Computed values

tetragonal Cu1 Na2 O4 Si1 [P4_2/m] by r²SCAN => formation enthalpy -2.01 eV per atom
monoclinic C2 N6 Ra3 [C2/m] by r²SCAN => formation enthalpy -0.76 eV per atom
GdRhAl [Pnma] by r²SCAN => formation enthalpy -0.90 eV per atom
Lu2HfRe5Al [P-3m1] by r²SCAN => formation enthalpy -0.42 eV per atom
tetragonal Eu3 F4 S2 [I4/mmm] by r²SCAN => formation enthalpy -3.41 eV per atom
rhombohedral Fe2 Ni3 O12 Te2 [R3] by r²SCAN => formation enthalpy -1.26 eV per atom
orthorhombic Fe1 Li1 O4 Ti1 [Imma] by r²SCAN => formation enthalpy -2.50 eV per atom
triclinic P2 S6 Sn2 [P1] by r2SCAN+rVV10 => formation enthalpy -0.41 eV per atom
stannite-type Cu2ZnGeS4 by HSE06 => formation enthalpy -0.58 eV per atom
cubic B1 Hf1 Ni1 [F-43m] by PBE => formation enthalpy -0.33 eV per atom
orthorhombic Cs1 Cu1 O2 [Cmcm] by HSE06 => formation enthalpy -0.94 eV per atom
rhombohedral Mn1 O3 Rh1 [R3] by HSE06 => formation enthalpy -1.34 eV per atom